Q: What does LDA on r2SCAN+rVV10 geometries give for a vacuum-separated Hf0.5Zr0.5O2 (-111) slab containing 6 cation layers and constructed from the monoclinic structure (space group P21/c) (Hf and Zr in alternate planes, bare, doped with 2 Lu for Hf and 1 O vacancy per 44 Å² cell, dopants in the middle layers) (remark: not checked against measurements)?
A: The Lu solution energy with bixbyite Lu2O3 as source and monoclinic HfO2 as sink is 0.706 eV per Lu and the magnitude of the doping-induced change in the vacuum-level step is 0.00 eV.